Calculated properties

Rb$_2$GaH$_5$ (I4mm)
functional: r2SCAN meta-GGA
static dielectric constant κ: 6

Cu$_4$TiTe$_4$ (I$\bar{4}$2m), under an applied pressure of 4 GPa
functional: r2SCAN meta-GGA
static dielectric constant κ: 13

MgTiRhTl (F-43m)
functional: DFT-LDA
remark: doubtful
static dielectric constant κ: 43

SrAg$_2$Te$_2$ (P$\bar{3}$m1)
functional: DFT (PBEsol)
remark: doubtful
static dielectric constant κ: 15